Crystal  Space group  Case  Theory  Remark  Result
Mg₂OSe₆Sn  -  freestanding sheet  r2SCAN+D3(BJ)  doubtful: it includes the strain energy of another functional's geometry  heat of formation -0.52 eV atom⁻¹
Pt₄S₇Se  -  freestanding sheet, +2% biaxial strain in its plane  PBE  -  conduction-band effective mass 0.53 m_e
hexagonal N₂VZr  #187  -  r2SCAN  -  DOS within ~0.2 eV of E_F 0.675 states/eV per atom; average Fermi velocity 3.449 10⁵ m/s
In4PbTe3  I4/mcm  -  r2SCAN  -  heat of formation -0.28 eV atom⁻¹
monoclinic MgO₇Si₂Sn  #5  -  MACE-MPA-0 (machine-learned potential)  -  V/N 11.6 Å3/atom
monoclinic CdSe₃TeZn₃  #8  -1.2% uniaxial strain along [010]  PBEsol  -  energy difference ΔE with respect to the unstrained lattice 0.787 meV per atom; uniaxial stress σ (positive in tension) -0.761 GPa
hexagonal Al₃Co₂Cu₃  #187  -  PBE  -  ρ_calc 6.122 g/cc; mean distance to the closest neighbouring atom 2.381 Å; length of lattice vector a 4.051 Å; lattice constant c 7.434 Å; mean bond length between the Co site and its 11 nearest neighbours 2.534 Å
AgF2  -  sheet  r2SCAN  -  electron work function 7.24 eV